DFT results

When Ca₂RbCl₅ (space group No. 71) (at 4.5 GPa) is calculated with ωB97X, the calculated smallest direct gap is 11.49 eV.